RPBE//rev-vdW-DF2 run on SiClN(CH3)2 adsorbed on Si-terminated HfSi(210) (axes b < c < a) (remark: the same calculation in rev-vdW-DF2 missed its lab check) finished: ΔE_form against gas-phase CH4, NH3, SiH4, HCl and H2 = 0.81 eV
ωB97X-D3(BJ) run on gas-phase proton-transfer reaction WCl5 + HBr → WBrCl4 + HCl finished: distance between the W and Cl atoms of the reacting bond in the first reactant = 2.30 angstrom, Mayer bond index for the W-Cl bond that reacts in the first reactant = 1.10, Hirshfeld charge q_W in reactant 1 = 0.51 e, d(H–Br) of the reacting bond in the second reactant = 1.42 angstrom, Mayer bond order of the reacting H-Br bond in the second reactant = 0.99
RPBE//r²SCAN+rVV10 run on hydroxylated β-Ga2O3(010) with a terminal-OH coverage of 5.8 per nm² and a bridging-OH coverage of 5.8 per nm², reaction OH* + tBuOH → OtBu* + H2O (surface group's replacement), 1.37 nm² slab cell (remark: not checked against measurements; the barrier may be largely the molecule's release from another site) finished: transition-state energy relative to the adsorbed state = 0.71 eV, TS energy vs. separated reactants = 0.99 eV, energy barrier of the reverse surface reaction, from adsorbed products = 0.63 eV, energetic span δE, max(Ej − Ei) with state j after state i, desorption included = 0.99 eV
PBE0-D3(BJ)//ωB97X-D3(BJ) run on the gas-phase protolysis Rh(CH2CHCH2)(CO)2 + CH3SH → Rh(CH3S)(CO)2 + CH3CHCH2 (remark: the same calculation in ωB97M-V missed its lab check on transition metals' reaction enthalpies) finished: ΔHr(T = 298 K) = 31.9 kJ/mol
DFT-PBEsol run on (110)-oriented silicon with hydrogen surface termination outside the reaction site, band of the Si-H stretch of SiH bonded to three Si (4 modes per cell) beside the reacting site before the step SiCl4(g) → SiCl3* + Cl* (at two bonded surface atoms (bare Si and bare Si)), lateral cell size 1.3 nm² finished: intensity-weighted mean harmonic frequency = 2082 cm-1
r²SCAN+rVV10 run on pristine Cu(100) slab, band of the Mo-O stretch of O bonded to two Cu and Mo (one mode per cell) at the reacting site after the step MoO2Cl2 → MoO2Cl* + Cl*, lateral cell size 1.0 nm² (remark: not checked against measurements; the product may have lower forms) finished: infrared intensity I⊥ (per cell, field perpendicular to the surface plane) = 0.2 km/mol
HSE06 ΔSCF on r²SCAN+rVV10 geometries run on OH-terminated amorphous HfO2 (6.7 OH nm⁻²), N atom (in C6H19AlN3; bonded to H, 2 C and Al; donating an H bond to O) of reacted Al(NMe2)3 (turned into C6H19AlN3 (with H from the slab, on Hf and O)), adsorbed at an areal density of 0.84/nm² (remark: its lab check passed, but had no case like this; one small patch, and a learned potential made the glass; other products may be lower) finished: N 1s core-level binding energy (CLBE, from the surface's pre-adsorption vacuum level, aligned to one measured peak) = 405.43 eV
r²SCAN ΔSCF on HSE06 geometries run on non-crystalline ZrO2 layer over a non-crystalline Al2O3 underlayer, O atom (bonded to 3 Zr at 2.02 to 2.28 Å; 4.1 Å from the defect's centre; 5.0 Å into the amorphous ZrO2 from the other interface) at interstitial H (charge -1; 5.2 Å into the amorphous ZrO2 from the interface) in a stack (remark: atoms' shifts narrowly missed their lab check; one small model of the interface; includes a wider rearrangement of the stack) finished: O 1s binding energy shift with respect to the same atom without the defect = -0.32 eV